Our DFT code (r²SCAN) run on 4H polytype of SiC containing 10^18.65 Al dopant atoms/cm³ after growth at 1600 °C with anion share 1 finished: log10 hole carrier concentration (cm-3) = 17.95, acceptor level E_A = 0.160 eV, log₁₀ of the solubility C_sol in cm⁻³ = 20.07, supersaturation (μ − μ_sat) = -1.00 eV
VASP (PBEsol with hybrid band edges) run on 4H polytype of SiC containing 10^17 Al dopant atoms/cm³ after 1400 °C growth in a 10^−1 bar hydrogen ambient with anion share 1 followed by annealing at 1200 °C (remark: hydrogen from H2 or its compound with the anion, whichever gives it the lower chemical potential) finished: log10 hole carrier concentration (cm-3) = 15.26, supersaturation (μ − μ_sat) = -1.24 eV
Our DFT code (r²SCAN) run on boron-doped silicon with a dopant concentration of 10^18.8 cm⁻³, grown at 610 °C under a hydrogen partial pressure of 10^0 bar finished: log10 hole carrier concentration (cm-3) = 18.80, acceptor level E_A = 0.0274 eV, supersaturation (μ − μ_sat) = 0.00741 eV
Our DFT code (r²SCAN) run on SnSe, doped with 10^18.64 cm⁻³ Na, grown at 200 °C with anion share 1 finished: log10 hole carrier concentration (cm-3) = 18.93, acceptor level E_A = 0.00104 eV, supersaturation (μ − μ_sat) = -0.162 eV
HSE06 defect energies in mass action run on WSe2:Nb ([Nb] = 10^20.54 cm⁻³, growth temperature 1100 °C, anion share 0.6) finished: log10 hole carrier concentration (cm-3) = 20.54, log₁₀ of the solubility C_sol in cm⁻³ = 21.03, supersaturation (μ − μ_sat) = -0.328 eV
HSE06 defect energies in mass action run on GaSe:Cd ([Cd] = 10^18 cm⁻³, growth temperature 900 °C, anion share 0.75) finished: log10 hole carrier concentration (cm-3) = 16.24
VASP (PBEsol with hybrid band edges) run on ZnTe with 10% CdTe, doped with 10^19.3 cm⁻³ Cu, grown at 1000 °C with anion share 0.2 finished: log10 hole carrier concentration (cm-3) = 17.60, log₁₀ of the concentration of compensating charges in cm⁻³ = 18.79, log₁₀ of the solubility C_sol in cm⁻³ = 18.84, supersaturation (μ − μ_sat) = 0.122 eV
VASP (PBEsol with hybrid band edges) run on GaSb:Be ([Be] = 10^19.62 cm⁻³, growth temperature 400 °C, anion share 0.6) finished: log10 hole carrier concentration (cm-3) = 19.62, log₁₀ of the concentration of compensating charges in cm⁻³ = 14.22, supersaturation (μ − μ_sat) = 0.0870 eV
VASP (PBEsol) run on GaP with 38% GaAs, doped with 10^17.6 cm⁻³ Be, grown at 720 °C with anion share 1 and 10^−1 bar of hydrogen, annealed at 550 °C finished: log10 hole carrier concentration (cm-3) = 17.54, acceptor level E_A = 0.0320 eV, supersaturation (μ − μ_sat) = -0.659 eV
VASP (PBEsol) run on SnO:K ([K] = 10^18.75 cm⁻³, growth temperature 300 °C, anion share 1) finished: log10 hole carrier concentration (cm-3) = 19.37, supersaturation (μ − μ_sat) = 0.260 eV
HSE (33% exact exchange) defect energies in mass action run on ZnTe:As ([As] = 10^17.9 cm⁻³, growth temperature 700 °C, anion share 0.5) finished: log10 hole carrier concentration (cm-3) = 17.76, log₁₀ of the concentration of compensating charges in cm⁻³ = 12.16, supersaturation (μ − μ_sat) = -0.307 eV
Our DFT code (r²SCAN) run on GaP:Be ([Be] = 10^16.7 cm⁻³, growth temperature 1000 °C, anion share 0.4) finished: log10 hole carrier concentration (cm-3) = 16.69, acceptor level E_A = 0.0392 eV, supersaturation (μ − μ_sat) = -1.52 eV